Ti3SiC2 in P63/mmc, H interstitial migration, without tunneling correction, no direction given
functional: r2SCAN + harmonic transition-state theory
remark: not checked against measurements
deuterium-to-hydrogen diffusivity ratio at 100 °C: 0.74
deuterium-to-hydrogen diffusivity ratio at 400 °C: 0.72
deuterium-to-hydrogen diffusivity ratio at 800 °C: 0.72